DFT results

With PBEsol, we obtain for LiIrS2 [P-3m1] a heat of formation of -0.80 eV atom⁻¹.

With HSE06, we obtain for Co6PtGe4 [P3m1] (under biaxial strain of +1.5% in the (0001) plane) (remark: doubtful: this method may have relaxed the cell to another structure than the given one) an average volume per atom of 13.8 Å^3/atom.

With LDA, we obtain for NiCu5Pd3 [Imm2] a theoretical energy band gap of 0.00 eV.

Calculations on BeMg2SeTe2 [Imm2] (under biaxial strain of -1.2% in the (010) plane) with PBEsol yield an average volume per atom of 26.5 Å^3/atom.

With LDA, we obtain for Sr4Cd3Ga [Pmm2] an average volume per atom of 30.6 Å^3/atom.

When unstrained MgTe (phase not stated) is measured, the band gap is 3.5 eV (approximate value). With r²SCAN, we obtain for NiAs-type MgTe [P6_3/mmc] ([1-100] axis strained uniaxially by -1%) a theoretical energy band gap of 1.39 eV.

With r2SCAN+D3(BJ)-ATM, we obtain for NbWPtCu [Pmm2] an average volume per atom of 15.0 Å^3/atom.

With HSE06, we obtain for Ta2WGe2 [P4/mbm] a min. optical phonon freq. at Γ (imag. as negative) of 68.00 cm-1.

Calculations on GaBN2 [P-6m2] (P = 1 GPa) with HSE06+D3 yield a theoretical lowest direct bandgap of 3.124 eV.

With SevenNet-l3i5 (machine-learned potential), we obtain for LaIrInGa4 [P4/mmm] a heat of formation of -0.54 eV atom⁻¹.

With LDA, we obtain for TiS3 [P2_1/m] (applied [100]–[010] shear of +1.8%) an E(ε) − E(0) of 0.473 meV per atom and a shearing stress of 0.501 GPa.

Calculations on ScNaV2O7 [C2] (on the lattice of ScAgV2O7) with DD-r2SCANH yield a theoretical lowest direct bandgap of 5.756 eV.

Calculations on KAlF4 [P4/mbm] with HSE06@PBE yield a theoretical energy band gap of 9.46 eV.

With optB88-vdW, we obtain for YTiNi [Pnma] (remark: doubtful: it includes the strain energy of another functional's geometry) a heat of formation of -0.31 eV atom⁻¹.

With r²SCAN, we obtain for Mn3C4 [Immm] (on the lattice of Mn3B4) a magnetization M of 0.85 μ_B/atom.

Calculations on GeSi5 [C222] (under biaxial strain of +3% in the (001) plane) with r²SCAN yield an E(ε) − E(0) of 19.23 meV per atom and a mean in-plane stress σ∥ (positive = tensile) of 4.866 GPa.

With MACE-MPA-0 (machine-learned potential), we obtain for Ni8Ag [I4/mmm] a c44 of 114.8 GPa, an isotropic Poisson ratio (VRH) of 0.314, a longitudinal wave velocity of the polycrystalline aggregate of 5.593 km s⁻¹, a polycrystalline transverse sound velocity of 2.914 km s⁻¹ and a Debye temperature derived from elastic moduli of 428.0 K.

Calculations on RbKSrCr2O8 [R3m] (+4.5% biaxial strain in the (0001) plane, other dimensions held) with PBEsol (remark: doubtful) yield a reciprocal of the direction-averaged inverse hole effective mass of 3.399 m_e.

Calculations on Ga4B3N6P [R3m] (fixed Al4B3N6P cell) with PBEsol yield a theoretical energy band gap of 0.64 eV.

In experiments on unstrained Fe2O3 (rhombohedral, R-3c), the density is 5.2749 g/cm³ (300 K). Calculations on Rh2O3(II)-type Fe2O3 ([100] axis strained uniaxially by +1%) with r²SCAN yield a unit cell dimension a of 7.534 Å, a b lattice parameter of 5.084 Å, a length of lattice vector c of 5.240 Å, a mass per unit volume of 5.285 g/cm^3, a mean nearest-neighbor separation of 1.975 Å and a shortest bond length from Fe to its first coordination sphere of 1.973 Å.

With PBEsol, we obtain for Cu2In2SnSb [R3m] a min. optical phonon freq. at Γ (imag. as negative) of 58.82 cm-1.

Calculations on TaCo4Au [F-43m] (FM ordering) with r²SCAN (remark: doubtful) yield a heat of formation of -0.06 eV atom⁻¹.

With HISS+SOC, we obtain for TiNb5NiPt [Pmm2] (under biaxial strain of +1.5% in the (100) plane) a theoretical energy band gap of 0.00 eV.

Calculations on InAlSe3 [Cmc21] with rev-vdW-DF2 yield an electron effective mass of 0.14 m_e.

With WC, we obtain for LaTiNbO6 [P-31c] (remark: doubtful) a reciprocal of the direction-averaged inverse hole effective mass of 0.935 m_e.

Calculations on NaAuC2 [P4/mmm] (under biaxial strain of +1% in the (001) plane) with HSE06 yield an average volume per atom of 19.1 Å^3/atom.

With r²SCAN, we obtain for Co4Pd3Fe2 [C2/m] a magnetization M of 1.63 μ_B/atom.

Calculations on Zr2TiS6 [P-31c] with GLLB-SC yield a theoretical energy band gap of 1.37 eV.

Calculations on V4Ru8Ga3Si [Pmmm] ([010] axis strained uniaxially by -2%) with PET-OMat-S (machine-learned potential) yield an average volume per atom of 13.4 Å^3/atom.

Calculations on SiF4 [C2/c] with HSE06+D3(BJ) yield a theoretical lowest direct bandgap of 10.36 eV.

With r²SCAN, we obtain for Mg2ScWO6 [R3] (R3 order with 12% unlike pairs) a mass per unit volume of 5.329 g/cm^3, a mean nearest-neighbor separation of 1.942 Å, a unit cell dimension a of 5.230 Å and a length of lattice vector c of 29.48 Å.

Calculations on Fe4CoIn2 [R-3m] ([0001] axis strained uniaxially by +1.5%) with PET-OMat-S (machine-learned potential) yield an average volume per atom of 14.1 Å^3/atom.